Computed values

* Ta-terminated rock-salt TaN(111) / bcc Mo(110) junction, listed from the bottom up, matched at 5:6 surface cells, strained by up to 0.7%, each crystal's close-packed rows turned from the last one's by 19°: r2SCAN meta-GGA (remark: an idealized interface) net Bader charge per unit area of the lower TaN 1.9 e/nm², net sheet charge density of the upper Mo (Bader partitioning) -1.9 e/nm²